First-principles data

When Ti6RuSb2 (space group P-62m) is calculated with r2SCAN meta-GGA, the states at the Fermi level per eV per atom of its element (Ti 3d) is 0.99, the states at the Fermi level per eV per atom of its element (Ru 4d) is 0.54, the states at the Fermi level per eV per atom of its element (Sb 5s) is 0.005 and the states at the Fermi level per eV per atom of its element (Sb 5p) is 0.062.

When MnZn5 (space group Cm) is calculated with r2SCAN meta-GGA, the states at the Fermi level per eV per atom of its element (Mn 3d) is 0.88 and the states at the Fermi level per eV per atom of its element (Zn 3d) is 0.008.